Simulation summary

* SiO2(101) (α-cristobalite, 4.9 single silanols/nm²), band of the Si-O stretch of OH bonded to Si (mixed with the bend of OH bonded to Si; motion of the slab's own bonds; the lower in wavenumber of 2 such; one mode per cell) at the reacting site before the step O-MoCl4* + N2H4 → O-MoCl3(NHNH2)* + HCl (earlier: MoCl5 binds at O-H and loses Cl as HCl), cell area 1.6 nm²: rev-vdW-DF2 mean length of the stretching bonds 1.638 Å